Simulation summary

Compound, Case, Functional, Remark, "Segregation energy at the most stable site, relative to an interstitial site in bulk Rh (negative = favorable segregation) [eV]"
N segregant at the O-terminated Rh(111)/SiO2(0001) coincidence interface (SiO2 as α-quartz), "areal solute density 1/0.81 nm⁻², commensurate 13:4 surface cells, θ = 13.9°, ε(SiO2) = -1.5%, -1.5%", DFT-r2SCAN, "not checked against measurements; an idealized interface, with no sites tried inside the SiO2", -1.10